[r²SCAN+rVV10] SiH2I2 adsorbate on dimerized Si0.5Ge0.5(100), 2×1 reconstruction, every dimer atom carrying exactly one Cl, molecularly adsorbed at 0.82 per nm² (remark: not checked against measurements; one random arrangement of the alloy; at best metastable, as a reacted form is lower in r2SCAN+rVV10): adsorption energy (negative if bound) = -0.33 eV
[rev-vdW-DF2 on r²SCAN+rVV10 geometries] vitreous TiSi2O6, one Kr atom, at one cell's bottleneck, in a ring of 2 Ti, 4 Si and 6 O atoms, centred 1.86 Å from the nearest atom of the undisturbed glass, closest contact Kr to O 2.73 Å (remark: not checked against measurements; a learned potential made the glass): barrier to permeation (highest point of the easiest path through the glass, relative to the free gas) = 2.00 eV, barrier to diffusion (highest point of the easiest path through the glass, relative to the lowest site) = 2.21 eV
[rev-vdW-DF2//r²SCAN+rVV10] rutile SnO2 with 7.0 substitutions per nm² (2 Br for one O) on its originally clean (110) facet, reaction O(surface) + 2 HBr(g) → 2 Br(surface) + H2O(g), in-plane supercell area: 1.29 nm2 (remark: not checked against measurements; a rebuilt layer, which a real surface needn't reach; sensitive to the slab's thickness): mean reaction energy (from zero up to this coverage) = -0.81 eV, mean reaction energy (from 4.7 per nm² up to this coverage) = 0.32 eV
[GGA-PBEsol] intergranular diffusion of Zr along the Σ5 (310)[001] symmetrical tilt boundary in fcc Cu (remark: the same calculation in r2SCAN missed its lab check): energy of the substitutional Zr above the most stable state of Zr there = 0.00 eV, energy of the pair of substitutional Zr and a vacancy on Cu sites above the most stable state of Zr there = 0.52 eV, energy of the Zr interstitial or interstitialcy above the most stable state of Zr there = 0.24 eV
[r²SCAN-D4/SMD//B3LYP-D4] HF-promoted aqueous Si–Br hydrolysis in Si(SiH3)3–Br (a model cluster for Si after halogen etching), 3 extra explicit H2O, [etchant] = 1 M, associative pathway (remark: this method missed its lab check; no saddle was found, so a constrained structure stands in for it): Gibbs energy of the first transition state relative to the separated reactants (Si-O forms, 25 °C) = 37.8 kJ/mol
[GGA-PBEsol] polar orthorhombic ZrO2 (space group 29) with cation-site Sc at 12.5% and compensating O vacancies on 3.12% of the O sublattice, (111) growth plane, 0% biaxial strain, disorder represented by a single quasi-random Zr28Sc4O62 supercell (remark: not checked against measurements; the polar phase is strongly distorted): theoretical band gap (counting any defect levels) = 3.60 eV
[HSEsol] α-quartz SiO2 (space group P3221), vacancy of O next to a vacancy of Si, in its lowest form at each charge (remark: depends on the cell's size; not checked against measurements): transition level above valence band (-1/-2) = 3.99 eV, pressure coefficient of the transition level's height above the valence band (-1/-2) = -434 meV/GPa, pressure coefficient of the transition level's depth below the conduction band (-1/-2) = 538 meV/GPa
[rev-vdW-DF2] AlH(CH3)* on Al/Ni-terminated NiAl(110) with 3.0 EtCp/nm², periodic surface cell of 1.64 square nanometres (remark: an adsorbed state may be short-lived): shortest bond from adsorbate Al to surface Ni = 2.33 Å, shortest bond from adsorbate Al to surface Al = 2.74 Å, shortest bond from adsorbate H to surface Ni = 1.55 Å, Al-C bond length within the adsorbate = 1.98 Å, C-H bond length within the adsorbate = 1.10 Å, Al-H bond length within the adsorbate = 1.87 Å
[LAK on r²SCAN geometries] amorphous phase of In-Ga-Zn-O with 2:3:1 cation stoichiometry, O atom (bonded to 2 In and 1 Ga; 2.69 Å from the defect) at interstitial H (charge -1; as H on metal; nearest metals Ga at 1.6 Å, In at 2.0 Å, Zn at 3.0 Å, Ga at 3.1 Å and In at 3.5 Å) (remark: such values missed their lab check; a learned potential made the glass; usually not the lowest form at this charge; includes a lasting rearrangement of the glass): quadrupole coupling C_Q of ¹⁷O = 5.12 MHz
[PBE0-D3(BJ)/SMD//B3LYP-D4] the aqueous cleavage of the Si-N bond of Si(NH2)(OH)2-NH2 (a cluster model of silicon nitride) by H3PO4 with H3O⁺, 3 further explicit waters, etchant at 1 mol/L, its parts already together, associative path (remark: this method missed its lab check): Gibbs energy of the reactant complex relative to the separated reactants (25 °C) = -26.5 kJ/mol, Gibbs energy of the first transition state relative to the separated reactants (Si-O forms, 25 °C) = -18.0 kJ/mol, Gibbs energy of the intermediate relative to the separated reactants (adduct, 25 °C) = -85.6 kJ/mol, Gibbs energy of the second transition state relative to the separated reactants (Si-N breaks and H transfer, 25 °C) = -51.3 kJ/mol, Gibbs energy of the product complex relative to the separated reactants (25 °C) = -131.1 kJ/mol
[r²SCAN] excess Ge atom in non-crystalline Zr41Si11N48, largest-void insertion with ionic relaxation, mean of the per-site values (remark: this method missed its lab check; a learned potential made the glass; an estimate, as the glass settled further at some sites; single hops understate the barrier to diffusion): solution energy at the easiest hop's saddle (against bulk Ge) = 1.39 eV
[r²SCAN+rVV10] vitreous GeS2, reaction S-S + NH3 → S-NH2 + H-S of one molecule with one S-S bond, at one 2.06 Å bond picked as typical, with the attacked S bonded to 1 S and 1 Ge, and the leaving S to 1 S and 1 Ge at an angle of 94° to the bond, at the transition state (remark: a learned potential made the glass; the highest of 2 saddles): imaginary wavenumber with the rest of the glass held still = 142 cm-1, distance from the attacked S to the leaving S = 3.20 Å, distance from the attacked S to the molecule's N = 1.80 Å, distance from the molecule's N to the transferred H = 1.03 Å, distance from the leaving S to the transferred H = 4.46 Å
[HISS + transition-state theory with a kT/h prefactor] near-interface Si dangling bond with two Si and one Ge back-bonds at SiO2 on Si-strained Si0.75Ge0.25(110), 0.8 Å into the Si0.75Ge0.25 from interface 2, total charge 0, reaction: Si• + H2O → Si-OH + H (remark: one path at one site in one model; the bonds that change differ from those named; the released atom ends up bonded, not free; an end point may not be fully relaxed; not checked against measurements): log10 of the zero-point-corrected reverse rate per second (at 125 °C) = 7.1, log10 of the zero-point-corrected reverse rate per second (at 400 °C) = 9.7
[transition-state theory on rev-vdW-DF2//r²SCAN+rVV10] otherwise clean GaN(10-10), strained by +1.5% in its plane, reaction CH3* + H* → CH4(g) (recombinative desorption) at two bonded surface atoms (Ga-CH3 and N-H), 1.35 nm² cell (remark: r2SCAN+rVV10 missed its lab check on barriers): log10 of the rate constant of crossing the barrier in s⁻¹ (700 °C) = 1.9, log10 of the rate constant of crossing the barrier in s⁻¹ (900 °C) = 3.9, log10 of the rate constant of crossing the barrier in s⁻¹ (1100 °C) = 5.3
[RPBE ΔSCF on r²SCAN+rVV10 geometries] clean Si-Co-Si trilayer-terminated CoSi2(111), F atom (bonded to C; F-C 1.37 Å; one of 4 alike) of intact adsorbed hexafluorobutadiene, 0.91 nm⁻² coverage (remark: not checked against measurements; at best metastable, as a reacted form is lower): core-level F 1s binding-energy shift (relative to F bonded to C in gaseous C4F6, F-C 1.31 Å, after adding the adsorbate-free surface's work function) = -3.64 eV
[r²SCAN+rVV10] clean titanium (0001) surface, reaction ZnEt2 → ZnEt* + Et* (dissociative adsorption), 1.19 nm² simulation cell (remark: this method missed its lab check on barriers; may bind too weakly, as it quenches the slab's magnetism in r2SCAN+rVV10; r2SCAN+rVV10's magnetism here may be an artefact): activation barrier (from the adsorbed state) = 0.55 eV
[r²SCAN] amorphous phase of In-Ga-Zn-O with 1:2:1 cation stoichiometry, O atom (bonded to 1 In and 2 Ga; 3.03 Å from the defect) at interstitial H (charge -1; as a hydroxyl; nearest metals Zn at 2.5 Å, Zn at 2.5 Å, Ga at 2.6 Å, Ga at 2.6 Å and Ga at 2.9 Å) (remark: not checked against measurements; a learned potential made the glass; metals trap two of the electrons, and in HSE06 such forms are almost never as stable as charge +1; includes a lasting rearrangement of the glass; without the cell's charged background, about 0.2 eV higher per unit of positive charge; with the core hole its sign may differ): initial-state O 1s binding-energy shift (relative to its element's mean in the defect-free film) = 0.08 eV, initial-state O 1s binding-energy shift (relative to the same atom without the defect) = 0.12 eV
[binary-encounter-Bethe (BEB) theory on G0W0 levels//ωB97X-D3(BJ)] gaseous OsCl, name: osmium monochloride (remark: not checked against measurements): total electron-impact ionization cross section at 8 eV = 0.0260 Å², total electron-impact ionization cross section at 10 eV = 0.598 Å², total electron-impact ionization cross section at 12 eV = 1.60 Å², total electron-impact ionization cross section at 15 eV = 3.44 Å², total electron-impact ionization cross section at 20 eV = 6.04 Å², total electron-impact ionization cross section at 30 eV = 9.00 Å²
[r²SCAN] a-Ga-Zn-O (cation ratio Ga:Zn = 1:1), Zn atom (bonded to 4 O; 2.31 Å from the defect) at interstitial H (charge +1; as a hydroxyl; nearest metals Zn at 2.3 Å, Zn at 2.3 Å, Ga at 2.4 Å, Zn at 2.5 Å and Ga at 3.0 Å) (remark: such values missed their lab check; a learned potential made the glass): quadrupole coupling C_Q of ⁶⁷Zn = 23.2 MHz, field-gradient asymmetry η = 0.42
[r²SCAN] amorphous In-Zn oxide (In:Zn = 2:1), In atom (bonded to 6 O; 3.30 Å from the defect) at interstitial H (charge +1; as a hydroxyl; nearest metals In at 2.6 Å, In at 2.7 Å, In at 2.7 Å, Zn at 2.8 Å and In at 2.9 Å) (remark: not checked against measurements; a learned potential made the glass; includes a lasting rearrangement of the glass; without the cell's charged background, about 0.2 eV higher per unit of positive charge; with the core hole its sign may differ): initial-state In 1s binding-energy shift (relative to its element's mean in the defect-free film) = -0.20 eV, initial-state In 1s binding-energy shift (relative to the same atom without the defect) = -0.03 eV
[binary-encounter-Bethe (BEB) theory on G0W0 levels//ωB97X-D3(BJ)] gaseous InI, name: indium monoiodide (remark: not checked against measurements): electron energy at the peak of the ionization cross section = 54 eV
[PBE0-D3(BJ) on r²SCAN+rVV10 geometries] organosilicate glass (SiCOH) with CH2 as a quarter of its bridges (modelled as Si32C16O48H32), reaction Si-C + H2S → Si-SH + H-C of one molecule with one Si-C bond, at one 1.85 Å bond picked as typical, with the attacked Si bonded to 2 O and 2 C, and the leaving C to 2 H and 2 Si at angles of 110°, 110° and 111° to the bond (remark: barely checked against measurements; the glass is a bond-switching model; probably about 0.2 eV too low, to judge by coupled cluster on molecules): transition-state energy (relative to the free gas and the empty glass) = 2.16 eV, activation barrier (from the molecule's lowest state beside the bond) = 2.78 eV
[LAK on r²SCAN geometries] amorphous In-Ga oxide (In:Ga = 1:1), O atom (bonded to 1 In and 2 Ga; 3.97 Å from the defect) at an O vacancy holding one H (charge +1; as H on metal; the missing O was bonded to 3 In and 1 Ga; nearest metals In at 2.0 Å, In at 2.1 Å, Ga at 2.4 Å, In at 2.6 Å and In at 3.8 Å) (remark: such values missed their lab check; a learned potential made the glass): quadrupole coupling C_Q of ¹⁷O = 3.85 MHz
[HISS] W on Hf's site near the interface of amorphous HfO2 on monolayer WS2, 5.7 Å into the amorphous HfO2 from interface 1, at a site bonded to 6 O (remark: one site in one model; shallow levels aren't counted): stable charge with the Fermi level at the VBM of monolayer WS2 = 2 e, stable charge with the Fermi level at the CBM of monolayer WS2 = 1 e
[RPBE on r²SCAN geometries] MoSi2 (moly disilicide) (space group I4/mmm), Co diffusing by the vacancy mechanism, occupying the Mo lattice site, associated with a missing Mo atom (remark: the same calculation in r2SCAN missed its lab check; may not be converged with the cell's size; an upper bound; a lower path may be missing): activation energy of diffusion at a fixed vacancy concentration = 5.54 eV
[r²SCAN molecular dynamics] rearranged form of amorphous HfO2 with F, then modified (O replaced by 2 F: 3.3 per nm²), recoil ejection of HfF5 from the surface, kick along the outward normal to the group HfF5 as a whole with ligands that it shared with its neighbours, which has 1 Hf-O, 1 Hf-F and 4 F-Hf bonds to the surface and whose Hf lies 2.21 Å below the highest atom, 1.19 nm² cell at 0 K, one trajectory after a recoil of 15.99 eV (remark: may be off, as the trajectory didn't conserve energy well; a learned potential made the glass): largest displacement in the slab (as the HfF5 comes clear) = 1.70 Å
[PBE0-D3(BJ) on r²SCAN+rVV10 geometries] amorphous Ga2O3, reaction Ga-O + HF → Ga-F + H-O of one molecule with one Ga-O bond, at one 1.84 Å bond picked for a low transition state, with the attacked Ga bonded to 4 O, and the leaving O to 3 Ga at angles of 94° and 118° to the bond (remark: barely checked against measurements; a learned potential made the glass; probably about 0.2 eV too low, to judge by coupled cluster on molecules; the search is unsure in glasses with a metal; the attacked bond doesn't fully break): transition-state energy (relative to the free gas and the empty glass) = -0.22 eV, activation barrier (from the molecule's lowest state beside the bond) = 0.12 eV
[r²SCAN] ZrN (zirconium(III) nitride) (space group Fm-3m), Ge_N (remark: not checked against measurements): solution energy (against bulk Ge and N2) = 6.03 eV
[BEEF-vdW on rev-vdW-DF2 geometries] bare hexagonal La2O3(0001), ordered monolayer of the amine C8H19N (R-NH2 → RNH2*, R = octyl), 3.74 molecules per nm², 2 per cell (remark: not checked against measurements): reaction energy per molecule (from the uncoated surface and the gas, negative if favourable) = -0.92 eV
[PBEsol on HSE06 geometries] alpha-quartz germanium(IV) oxide, Mg_Ge, charge +1, spin 3/2, about C2 symmetry, nucleus: O with 1 Ge at 1.82 Å and 1 Mg at 1.97 Å, with the most spin, mean of 2 alike (remark: a lower, rearranged state exists; the ground state is unsure): isotropic ¹⁷O hyperfine coupling a = -6.73 MHz, axial ¹⁷O hyperfine coupling b (A∥ = a + 2b) = -33.8 MHz, quadrupole coupling eQVzz/h of ¹⁷O = -9.99 MHz, net spin on the atom (in its Voronoi cell) = 0.714 electrons
[HSE] Zn-on-Al substitutional defect near the amorphous Al2O3/amorphous InGa3Zn2O8 heterointerface, 0.2 Å from interface 2 in a-Al2O3, coordinated by 4 O (remark: one site in one model): net spin moment (charge state -1) = 0.00 μB, length of the Zn atom's shortest bond, to O (charge state -1) = 1.918 Å, intrinsic atomic orbital (IAO) charge of the Zn atom (charge state -1) = 1.54 e
[HSE06 ΔSCF on r²SCAN+rVV10 geometries] bare rutile TiO2(110), C atom (in C6H14N; bonded to H, N and 2 C; one of 2 alike) of the adsorbed product of the step SiH3(NiPr2) → SiH3* + NiPr2*, coverage 0.87 per nm² (remark: its lab check passed, but had no case like this; the product may have lower forms): core-level C 1s binding energy (from the vacuum level of the adsorbate-free surface, calibrated to one measured line) = 291.29 eV